HSE03 gives the (10-10) surface of La3AgAl3Ge2 [P-62m] (12.6 Å film) a N(E) within ~0.2 eV of E_F of 0.382 states/eV per atom.
r2SCAN predicts that the (110) surface of RuNi2Cu2Al5 [P4/mmm] (4.2 Å film) has a N(E) within ~0.2 eV of E_F of 0.571 states/eV per atom.
vdW-DF2 predicts that a (001) film of YIr4Ga6 (about 9 Å thick (on the ordered crystal's own axes), with Cd for the outermost Ga) has a N(E) within ~0.2 eV of E_F of 0.627 states/eV per atom.
r2SCAN predicts that Y₅PdIn₄ (1 1 0) [#123] (9.9 Å film) has a N(E) within ~0.2 eV of E_F of 0.676 states/eV per atom.
r²SCAN+rVV10 predicts that Mg₃ScNi₄ (1 1 0) [#123] (6.5 Å film) has a N(E) within ~0.2 eV of E_F of 0.551 states/eV per atom.
r2SCAN gives Hf₆AuAs₂ (101̄0) [#189] (12.8 Å film) a N(E) within ~0.2 eV of E_F of 0.833 states/eV per atom.
HSE06 predicts that VW₈Mo₄ (101̄1) [#166] (11.4 Å film) has a N(E) within ~0.2 eV of E_F of 0.491 states/eV per atom.
MS-B86bl gives CoPt₅ [#189] a N(E) within ~0.2 eV of E_F of 1.393 states/eV per atom, a spin polarization ratio near the Fermi energy of -47.45 % and a maximum atom-resolved spin moment of 2.296 Bohr magnetons.
r2SCAN gives Mg₅Rh₆Te (0 1 0) [#65] (13.1 Å film) a N(E) within ~0.2 eV of E_F of 0.394 states/eV per atom.
r2SCAN predicts that the (001) surface of Ag6Al [C2/m] (6.3 Å film) has a N(E) within ~0.2 eV of E_F of 0.284 states/eV per atom.
HSE06 predicts that PuRh₃ (1 1 1) [#221] (9.1 Å film) has a N(E) within ~0.2 eV of E_F of 0.921 states/eV per atom.
r2SCAN gives Au2Al [I41/amd] a N(E) within ~0.2 eV of E_F of 0.290 states/eV per atom.
HSE06 predicts that a (100) surface slab of Ag₃Sn (about 9 Å thick ({11-20} on the underlying hexagonal axes), with Pd for the outermost Ag) (remark: doubtful) has a N(E) within ~0.2 eV of E_F of 0.299 states/eV per atom.
optB88-vdW predicts that YRh₂Zn₄ (1 0 0) [#136] (7.4 Å film) (remark: doubtful) has a N(E) within ~0.2 eV of E_F of 0.423 states/eV per atom.
r2SCAN gives Ti₃Ir₂NiIn₂Al (0 1 0) [#38] (6.3 Å film) a N(E) within ~0.2 eV of E_F of 1.016 states/eV per atom.
PBEsol predicts that the (11-20) surface of MnFeNi2 [R3m] (6.1 Å film) (remark: doubtful) has a N(E) within ~0.2 eV of E_F of 1.227 states/eV per atom, a spin polarization ratio near the Fermi energy of -19.70 % and a maximum atom-resolved spin moment of 3.371 Bohr magnetons.
SOGGA predicts that a (1 1 0) slab of cobalt monoboride (CoB) [#141] (4.1 Å film) has a N(E) within ~0.2 eV of E_F of 0.650 states/eV per atom.
r2SCAN predicts that Pd₃Ge₄ (112̄0) [#166] (9.8 Å film) has a N(E) within ~0.2 eV of E_F of 0.344 states/eV per atom.
WC predicts that Pd2AgSb [Fm-3m] has a N(E) within ~0.2 eV of E_F of 0.402 states/eV per atom and a mean Fermi speed of 7.339 10⁵ m/s.
PBEsol gives Nb₅Ir₄Pd (1 1 0) [#123] (8.0 Å film) a N(E) within ~0.2 eV of E_F of 0.935 states/eV per atom.
r2SCAN predicts that CsCl-type ScAu (1 1 0) (4.7 Å film) has a N(E) within ~0.2 eV of E_F of 0.905 states/eV per atom.
HSE06 predicts that a (110) surface slab of MnRhTe (about 11 Å thick (on the ordered crystal's own axes), with Cd for the outermost Mn) has a N(E) within ~0.2 eV of E_F of 0.392 states/eV per atom, a spin polarization ratio near the Fermi energy of 18.31 % and a maximum atom-resolved spin moment of 4.246 Bohr magnetons.
HSE06 predicts that Pt₃PdNi₄ (1 1 0) [#99] (9.5 Å film) (remark: doubtful: the cells may be in different spin or electronic states, so their differences needn't come from the stated change) has a N(E) within ~0.2 eV of E_F of 0.299 states/eV per atom, a spin polarization ratio near the Fermi energy of -16.21 % and a maximum atom-resolved spin moment of 1.393 Bohr magnetons.
r2SCAN gives MgPd₃Au₃ (101̄0) [#176] (12.8 Å film) a N(E) within ~0.2 eV of E_F of 0.275 states/eV per atom.
LDA predicts that CeSbTe (0 0 1) [#129] (9.0 Å film) has a N(E) within ~0.2 eV of E_F of 3.664 states/eV per atom, a spin polarization ratio near the Fermi energy of 87.75 % and a maximum atom-resolved spin moment of 0.617 Bohr magnetons.
HSE06 predicts that VCu₂ (101̄0) [#191] (10.7 Å film) has a N(E) within ~0.2 eV of E_F of 0.452 states/eV per atom.
r2SCAN predicts that NbMo₆ [#148] has a N(E) within ~0.2 eV of E_F of 0.498 states/eV per atom.
r²SCAN+rVV10 predicts that CoTeBr [#59] (remark: doubtful) has a N(E) within ~0.2 eV of E_F of 0.299 states/eV per atom and a spin polarization ratio near the Fermi energy of 6.58 %.
r2SCAN gives IrRh₂CoAl₄ (112̄0) [#166] (8.3 Å film) a N(E) within ~0.2 eV of E_F of 0.523 states/eV per atom.
optB88-vdW predicts that a (100) surface slab of Ta₂NbAl₂ (about 14 Å thick (on the ordered crystal's own axes), with Zn for the outermost Al) has a N(E) within ~0.2 eV of E_F of 0.736 states/eV per atom.
HSE06 gives Pt3Ag2 [I4/mmm] a N(E) within ~0.2 eV of E_F of 0.765 states/eV per atom.
HSE06 gives Y₂PtAl (1 1 0) [#123] (12.5 Å film) a N(E) within ~0.2 eV of E_F of 0.510 states/eV per atom.